DFT results

Within r2SCAN+rVV10, the band of the torsion of OH bonded to Zr (one mode per cell) at the reacting site after the step Zr-O-H* + Hf(NMe2)4 → Zr-O-Hf(NMe2)3* + HNMe2 (earlier: ZrCl4 binds at O-H and loses Cl as HCl, then H2O replaces the grafted group's Cl with OH, releasing HCl (three times)) on α-cristobalite SiO2(101) with 4.9 single silanols per nm² (1.6 nm² cell) (remark: such values missed their lab check in r2SCAN+rVV10; the product may have lower forms; less sure, as it couples to atoms that were held) is found to have a harmonic vibrational frequency of 354 cm^-1.